Calculated properties

compound & symmetry & method & result \\
\hline
Zr(PO$_{4}$)F & No. 15 & r2SCAN & V$_{zz}$ at the F nucleus 6.77 ×10²¹ V/m²; asymmetry parameter η of the F EFG tensor 0.21 \\
MgCdS2 & R3m & r2SCAN & V$_{zz}$ at the Mg nucleus 0.057 ×10²¹ V/m²; asymmetry parameter η of the Mg EFG tensor 0.00; magnitude of e²qQ/h at the Mg site 0.276 MHz; highest-frequency Mg NQR line 0.083 MHz; V$_{zz}$ at the Cd nucleus -0.38 ×10²¹ V/m²; asymmetry parameter η of the Cd EFG tensor 0.00 \\
BaMgPt & P4/nmm & r2SCAN & V$_{zz}$ at the Ba nucleus 1.34 ×10²¹ V/m²; asymmetry parameter η of the Ba EFG tensor 0.00; magnitude of e²qQ/h at the Ba site 7.63 MHz; highest-frequency Ba NQR line 3.81 MHz; V$_{zz}$ at the Mg nucleus 0.53 ×10²¹ V/m²; asymmetry parameter η of the Mg EFG tensor 0.00 \\
ordered KBr$_{0.2}$Cl$_{0.8}$ & No. 12 & r2SCAN+rVV10 & V$_{zz}$ at the Br nucleus 0.96 ×10²¹ V/m²; asymmetry parameter η of the Br EFG tensor 0.80; magnitude of e²qQ/h at the Br site 7.16 MHz; highest-frequency Br NQR line 3.94 MHz \\